First-principles data

Task: estimate the HSE06 result for O-site S (S_O) (site 2 of 4) in Na4GeO4 (space group P-1) (substituted fraction x = 1/16).
Answer: theoretical widest band gap in the vicinity of the Fermi level 4.133 eV and theoretical electronic gap between occupied and empty levels 4.133 eV

Task: estimate the HSE06 result for Te-site Sb (Sb_Te) in ScTlTe2 (space group R-3m) (substituted fraction x = 1/14).
Answer: substitution energy 1.6 eV

Task: estimate the PBEsol result for La4PtNi3 (space group Pmm2).
Answer: bulk modulus 70 GPa

Q: What does HSEsol give for SnAg (space group P63/mmc)?
A: The theoretical energy band gap is 0.0 eV.

Task: estimate the r²SCAN result for a neutral H interstitial (H_i) in MgGa12 (space group Im-3) (26-atom simulation cell).
Answer: largest atomic shift in the host crystal 0.078 Å

Task: estimate the OFR2 result for a neutral Ti vacancy (V_Ti) (site 2 of 3) in Ti2Se3 (space group P-31c) (40-atom simulation cell).
Answer: average DOS within approximately ±0.4 eV of the Fermi level 0.653 states/eV per atom

Task: estimate the HISS result for the Ti6Bi2N(0001) surface (space group P-3m1) (slab thickness = 19.2 Å).
Answer: average DOS within approximately ±0.2 eV of the Fermi level 0.640 states/eV per atom

Task: estimate the PBEsol result for Cs2Ti2TeSe3 (space group P1).
Answer: bulk modulus 14 GPa

Q: What does AM05 give for Sn-site Bi (Bi_Sn) (site 1 of 3) in PdSn5 (space group Fmmm) (substituted fraction x = 1/20) (remark: doubtful: it includes the strain energy of another functional's geometry)?
A: The substitution energy is 0.1 eV.

Q: What does LDA give for a neutral Al vacancy (V_Al) (next to 8 Al and 4 Mo) in TiNbMo2Al12 (space group I4/mmm) (32-atom simulation cell)?
A: The average DOS within approximately ±0.4 eV of the Fermi level is 0.264 states/eV per atom.

Q: What does HSE06 give for Pt5Ag (space group P4/mmm)?
A: The average DOS within approximately ±0.2 eV of the Fermi level is 1.012 states/eV per atom.

Task: estimate the PBEsol result for the MgIrRhAl(110) surface (space group F-43m) (slab thickness = 10.7 Å) (remark: doubtful).
Answer: average DOS within approximately ±0.2 eV of the Fermi level 0.464 states/eV per atom

Task: estimate the PET-OMat-S (machine-learned potential) result for the (11-20) surface of CoCuSn2 (space group P-6m2) (4.0 Å film).
Answer: surface energy γ 1.0 J m⁻²

Task: estimate the HSE06 result for Zn-site Ga (Ga_Zn) in Ba2ZnAs2 (space group C2/c) (substituted fraction x = 1/6) (remark: doubtful: it includes the strain energy of another functional's geometry).
Answer: substitution energy 0.8 eV

Q: What does LDA give for the Sr2PdGe2(010) surface (space group C2/m) (slab thickness = 8.8 Å)?
A: The average DOS within approximately ±0.2 eV of the Fermi level is 0.447 states/eV per atom.

Task: estimate the PBEsol result for ordered In0.5Ga0.5As (space group Cmmm).
Answer: bulk modulus 54 GPa